Simulation summary

PtLiSb3 (space group I4mm, tetragonal), same cell size and shape as PtZnSb3 / PBE+D3(BJ) / average nearest-neighbor distance at the 9-coordinate Li site 2.863 Å